First-principles data

Within HSE, Zn6S5Se (C222, no. 21) is found to have a computed band gap Eg of 3.07 eV.
Within HSE, a slab cut parallel to the (010) plane of Ba3In2Bi4 (slab thickness of about 7 Å, indexed in the ordered cell, In atoms nearest the surface replaced with Ga) is found to have a computed band gap Eg of 0.57 eV.
A slab cut parallel to the (111) plane of V (ca. 8 Å thick, outermost vanadium exchanged for tungsten) was studied in HISS, where its computed band gap Eg equals 0.00 eV.
Within LDA, NiAu4Ag (P4/mmm, no. 123) is found to have a computed band gap Eg of 0.00 eV.
ScTlGeBr6 (11-20) (P312, no. 149) (14.0 Å thick film) was studied in r2SCAN+D3(BJ)-ATM+SOC, where its computed band gap Eg equals 2.96 eV.
Within r²SCAN, TiCo2Al2 (R3m, no. 160) is found to have a computed band gap Eg of 0.00 eV.
Within HSE, Y2Rh2Zn (100) (C2/c, no. 15) (9.5 Å thick film) is found to have a computed band gap Eg of 0.00 eV.
The (010) surface of Ag2Zn2TeO6 (C2/m) (9.2 Å film) was studied in N12-SX, where its computed band gap Eg equals 2.31 eV.
NaLi3Ru4O8 (C2/m, no. 12) was studied in GGA-PBEsol, where its computed band gap Eg equals 0.00 eV.
Within rev-vdW-DF2, BiSe2Cl4 (P-1, no. 2) is found to have a computed band gap Eg of 1.16 eV.
Within r2SCAN+D3(BJ)-ATM, Ta2V (P4/mmm, no. 123) is found to have a computed band gap Eg of 0.00 eV.
Mo2Si3C5 (Imm2, no. 44) was studied in HSE, where its computed band gap Eg equals 0.00 eV.
CuInGa3 (010) (P2_1/m, no. 11) (7.8 Å thick film) was studied in r²SCAN, where its computed band gap Eg equals 0.00 eV.
La6RhSn2 (10-10) (P-62m, no. 189) (14.7 Å thick film) was studied in HSE, where its computed band gap Eg equals 0.00 eV.
V4Pd5 (001) (I4/mmm, no. 139) (5.5 Å thick film) was studied in HSE, where its computed band gap Eg equals 0.00 eV.
BaAgZn2 (11-20) (R-3m, no. 166) (9.0 Å thick film) was studied in HSE, where its computed band gap Eg equals 0.00 eV.
Within HSE, the (001) surface of NaInSi2O6 (C2/c) (7.7 Å film) is found to have a computed band gap Eg of 2.79 eV.
PtPd8Sn2 (001) (Immm, no. 71) (11.8 Å thick film) was studied in GGA-PBEsol, where its computed band gap Eg equals 0.00 eV.
Within HSE, YAP (YAlO3) is found to have a computed band gap Eg of 7.44 eV.
The (100) surface of BaInGa2Ge (C2) (4.8 Å film) was studied in HSE, where its computed band gap Eg equals 0.00 eV.
Ir4Ni (100) (I4/m, no. 87) (14.9 Å thick film) was studied in HSE, where its computed band gap Eg equals 0.00 eV.
Within HSE, InTiF5 (Imm2, no. 44) is found to have a computed band gap Eg of 2.32 eV.
The (100) surface of CaPdPtGe2 (P4/nmm) (4.3 Å film) was studied in HSE, where its computed band gap Eg equals 0.00 eV.
Within HSE, Ti5Te4 (110) (I4/m, no. 87) (21.4 Å thick film) is found to have a computed band gap Eg of 0.00 eV.
Within HISS, Ca2Mg2Cu (11-20) (R-3m, no. 166) (5.2 Å thick film) is found to have a computed band gap Eg of 0.00 eV.
Within GGA-PBEsol, the (110) surface of Ti2RuNi2Al5 (P4/mmm) (8.2 Å film) is found to have a computed band gap Eg of 0.00 eV.
RhPdZnGa (F-43m) was studied in HSE, where its computed band gap Eg equals 0.00 eV.
Fe2PtPdNi2 (110) (P4/mmm, no. 123) (3.7 Å thick film) was studied in PBEsol+DMFT, where its computed band gap Eg equals 0.00 eV.
SrCaSi (P4/nmm, no. 129) was studied in optPBE-vdW, where its computed band gap Eg equals 0.36 eV.
PdNiCu2 (11-20) (R-3m, no. 166) (5.2 Å thick film) was studied in HSEsol, where its computed band gap Eg equals 0.00 eV.
A sheet of Zr3TaS8 (R-3m) (3 layers) was studied in HSE12, where its computed band gap Eg equals 0.00 eV.
Within GGA-PBEsol, the (010) surface of CrFe2Rh3 (Cmmm) (11.2 Å film) (remark: doubtful) is found to have a computed band gap Eg of 0.00 eV.